Calculated properties

[HSE06 on r2SCAN+rVV10 geometries] polar orthorhombic (Pca21) ZrO2 with V on 12.5% of the cation sites and compensating vacancies on 3.12% of the cation sites, stress-free, one quasi-random Zr27V4O64 cell, uniform polarization reversal through the tetragonal structure (remark: not checked against measurements; the tetragonal structure is distorted): activation barrier for ferroelectric switching = 78.2 meV per formula unit
[r2SCAN] w-AlN:Sc with Sc at 8.33% of cation sites, (0001) film at -3% biaxial strain, one quasi-random Al44Sc4N48 cell, uniform polarization reversal through the layered hexagonal structure (remark: not checked against measurements): activation barrier for ferroelectric switching = 645.2 meV per formula unit, energy of the switched state relative to the initial state, with the dopant sites unchanged = 0.0 meV per formula unit